Computed values

[rSCAN] B1 HfN: density of states within about 0.2 eV of the Fermi level = 0.295 states/eV per atom, mean Fermi velocity = 11.16 10⁵ m/s
[PBE] ordered NiGe0.5Si0.5 (space group Pmc2_1): density of states within about 0.2 eV of the Fermi level = 0.279 states/eV per atom